Computed values

Within r2SCAN on HSE06 geometries, the P-H pair ($\mathrm{P_{N}}$–$\mathrm{H_{i}}$) in hexagonal gallium nitride (charge 0, spin 1/2, about Cs symmetry, nucleus: Ga with 3 N at 1.92 to 1.94 Å, 1 H at 2.09 Å and 1 P at 2.24 Å, 2.09 Å from the atom with the most spin) (remark: this charge is never the stable one) is found to have a quadrupole coupling eQVzz/h of ⁶⁹Ga of 16.8 MHz and a net spin on the atom (in its Voronoi cell) of 0.037 electrons.